Computed values

[DFT (PBEsol)] CaPdCd [Pnma], structure optimized with r2SCAN, axes chosen so that c > a > b: G/A (ballistic) across (001) = 0.467 ×10¹⁵ S/m², G/A (ballistic) across (100) = 0.442 ×10¹⁵ S/m², G/A (ballistic) across (010) = 0.468 ×10¹⁵ S/m², G/A (ballistic) across (110) = 0.503 ×10¹⁵ S/m², G/A (ballistic) across (101) = 0.448 ×10¹⁵ S/m², G/A (ballistic) across (011) = 0.488 ×10¹⁵ S/m²
[r2SCAN meta-GGA] Ir2ZnB2 [I4/mmm], r2SCAN structure: G/A (ballistic) across (001) = 0.0934 ×10¹⁵ S/m², G/A (ballistic) across (100) = 0.245 ×10¹⁵ S/m², G/A (ballistic) across (110) = 0.253 ×10¹⁵ S/m², G/A (ballistic) across (101) = 0.239 ×10¹⁵ S/m², G/A (ballistic) across (111) = 0.250 ×10¹⁵ S/m²
[r2SCAN meta-GGA] palladosilicide (dipalladium silicide), at the r2SCAN equilibrium geometry: G/A (ballistic) across (0001) = 0.483 ×10¹⁵ S/m², G/A (ballistic) across (10-10) = 0.359 ×10¹⁵ S/m², G/A (ballistic) across (11-20) = 0.368 ×10¹⁵ S/m², G/A (ballistic) across (10-11) = 0.445 ×10¹⁵ S/m²
[HSE06 hybrid DFT] BaRh2B2 [I4/mmm], at the r2SCAN equilibrium geometry: G/A (ballistic) across (001) = 0.154 ×10¹⁵ S/m², G/A (ballistic) across (100) = 0.232 ×10¹⁵ S/m², G/A (ballistic) across (110) = 0.258 ×10¹⁵ S/m², G/A (ballistic) across (101) = 0.229 ×10¹⁵ S/m², G/A (ballistic) across (111) = 0.255 ×10¹⁵ S/m²
[LAK] LaZn5 [P6/mmm], at the r2SCAN equilibrium geometry: G/A (ballistic) across (0001) = 0.452 ×10¹⁵ S/m², G/A (ballistic) across (10-10) = 0.373 ×10¹⁵ S/m², G/A (ballistic) across (11-20) = 0.383 ×10¹⁵ S/m², G/A (ballistic) across (10-11) = 0.454 ×10¹⁵ S/m²
[r2SCAN meta-GGA] YMgGa [P-62m], r2SCAN structure: G/A (ballistic) across (0001) = 0.102 ×10¹⁵ S/m², G/A (ballistic) across (10-10) = 0.0492 ×10¹⁵ S/m², G/A (ballistic) across (11-20) = 0.0481 ×10¹⁵ S/m², G/A (ballistic) across (10-11) = 0.0900 ×10¹⁵ S/m²
[HSE06 hybrid DFT] Sr5Al9 [R-3m], r2SCAN structure: G/A (ballistic) across (0001) = 0.118 ×10¹⁵ S/m², G/A (ballistic) across (10-10) = 0.335 ×10¹⁵ S/m², G/A (ballistic) across (11-20) = 0.341 ×10¹⁵ S/m², G/A (ballistic) across (10-11) = 0.333 ×10¹⁵ S/m²
[HSE06 hybrid DFT] Mg3Au [P6_3/mmc], at the r2SCAN equilibrium geometry: G/A (ballistic) across (0001) = 0.411 ×10¹⁵ S/m², G/A (ballistic) across (10-10) = 0.548 ×10¹⁵ S/m², G/A (ballistic) across (11-20) = 0.533 ×10¹⁵ S/m², G/A (ballistic) across (10-11) = 0.541 ×10¹⁵ S/m²